- Sc2PbHfO6 in R3, no. 146, V_O (q = 0) defect (site 2 of 2), relative to the pure elements, supercell of 40 atoms: TM (remark: doubtful: it includes the strain energy of another functional's geometry) defect formation enthalpy ΔH_f 6.2 eV